Computed values

1. tetragonal Nb2AlCN2 [I4mm, no. 107]: DFT (PBEsol) enthalpy of formation -0.97 eV per atom